Calculated properties

| Crystal | System | Functional | Mean atomic volume [A^3/atom] |
|---|---|---|---|
| perovskite CdSnO3 | [010] axis strained uniaxially by +0.75% | PET-OMat-S+D3(BJ) (machine-learned potential) | 12 |